Simulation summary

At the ωB97M-V/SMD//B3LYP-D4 level, Si–O bond cleavage in SiF3-OSn(OH)3 (tin silicate cluster model) by HF2⁻ in aqueous solution (3 further explicit waters, etchant at 1 mol/L, associative path) (remark: this method missed its lab check; includes the metal's uptake of water; the metal may hold too few waters; forms with a further bridge, which can be much lower, were left out) shows a Gibbs free energy change for forming the third intermediate (adduct) from the isolated reactants at 25 °C of -71.6 kJ mol⁻¹, a free energy of the adduct INT4 relative to the isolated reactants at 25 °C of -70.7 kJ mol⁻¹, a ΔG(TS5, Si-O breaking) at 25 °C relative to separated reactants of -43.3 kJ mol⁻¹ and a product-complex free energy at 25 °C, referenced to the free reactants of -93.1 kJ mol⁻¹.